Calculated properties

Q: What does optB88-vdW//rev-vdW-DF2 give for the CH2CH(CH2)O/Ir(211) adsorption system (remark: the same calculation in rev-vdW-DF2 missed its lab check)?
A: The ΔE_form with CH4, H2O and H2 gases as the energy reference is 2.01 eV.

Q: What does hybrid DFT (HSE06) give for oxygen interstitial in low-density a-InGaZnO4 with a density of 5.24 g cm⁻³ (site with a peroxide configuration at q = 0, one O bonded to two In (2.18, 2.21 Å), the other to Ga (1.96 Å) and In (2.22 Å), E_F at the CBM, referenced to ½O2) (remark: a learned potential made the glass; not checked against measurements, and a related check on crystals missed; a single hole may be bound too weakly; one site in one model; a lower form of another sort isn't counted)?
A: The defect formation energy E^f[X^q] for q = -1 is -0.16 eV.

Task: estimate the optB88-vdW//rev-vdW-DF2 result for Ti(CH3)Cp adsorbed on Si-terminated C54-TiSi2(111) (remark: the same calculation in rev-vdW-DF2 missed its lab check).
Answer: formation energy with Ti(s), CH4(g) and H2(g) as reference states 4.51 eV

Task: estimate the r2SCAN+rVV10//rev-vdW-DF2 result for COH on Al-terminated γ-TiAl(110) (remark: the same calculation in rev-vdW-DF2 missed its lab check; the slab's lower magnetic state isn't used).
Answer: ΔE_form with CH4, H2O and H2 gases as the energy reference 1.66 eV

Task: estimate the DD-PBE0 result for interstitial fluorine in amorphous indium zinc oxide (In:Zn = 1:2) (fluoride site in the -1 state, F–cation distances 2.13 Å (Zn), 2.14 Å (Zn), 2.49 Å (In), E_F at the CB edge, w.r.t. ½F2) (remark: a learned potential made the glass; not checked against measurements; one site in one model).
Answer: defect formation energy E^f[X^q] for q = -1 -3.58 eV

Task: estimate the optB88-vdW//rev-vdW-DF2 result for PH* on Co/Si-terminated CoSi(100) (remark: the same calculation in rev-vdW-DF2 missed its lab check; some starts fell apart, so it may be short-lived).
Answer: ΔE_f [PH3(g)/H2(g) reference] -1.02 eV

Task: estimate the optB88-vdW//rev-vdW-DF2 result for CH3CH2CHC adsorbed on Rh(211) (remark: the same calculation in rev-vdW-DF2 missed its lab check).
Answer: ΔE_f [CH4(g)/H2(g) reference] 2.50 eV

Q: What does r2SCAN+rVV10//rev-vdW-DF2 give for the EtCp-covered Ru(0001) surface (1.3 ligands/nm²) with one O adatom added (lateral cell area: 1.59 nm²) (remark: the same calculation in rev-vdW-DF2 missed its lab check on clean surfaces)?
A: The ΔE_f [H2O(g)/H2(g) reference] is -0.77 eV.

Task: estimate the hybrid DFT (HSE06) result for interstitial O in amorphous In-Ga-Zn oxide (In:Ga:Zn = 3:1:1) (at a site where it rests at charge 0 as a peroxide ion, with O bonded to In at 2.23 Å, In at 2.26 Å, and O bonded to In at 2.08 Å, Ga at 2.14 Å, Fermi level at the conduction band minimum, against ½O2) (remark: a learned potential made the glass; not checked against measurements, and a related check on crystals missed; a single hole may be bound too weakly; one site in one model).
Answer: defect formation energy E^f[X^q] for q = -1 0.84 eV

Q: What does HISS give for O interstitial in amorphous In-Ga-Zn-O (In:Ga:Zn = 1:3:2) (at a site where it rests at charge 0 as a peroxide ion, with O bonded to Zn at 2.06 Å, In at 2.16 Å, Zn at 2.17 Å, and O bonded to Zn at 1.94 Å, Zn at 1.99 Å, Fermi level at the conduction band minimum, against ½O2) (remark: a learned potential made the glass; not checked against measurements, and a related check on crystals missed; one site in one model)?
A: The defect formation energy E^f[X^q] for q = 0 is 1.21 eV and the defect formation energy E^f[X^q] for q = -2 is -2.17 eV.

Q: What does RPBE//rev-vdW-DF2 give for CH3NCH/NiSi2(111) (Si-terminated) (remark: the same calculation in rev-vdW-DF2 missed its lab check)?
A: The ΔE_form with CH4, NH3 and H2 gases as the energy reference is 3.32 eV.

Q: What does RPBE//rev-vdW-DF2 give for BO adsorbed on Si-terminated tetragonal WSi2(112) (remark: the same calculation in rev-vdW-DF2 missed its lab check)?
A: The ΔE_form with BH3, H2O and H2 gases as the energy reference is -1.23 eV.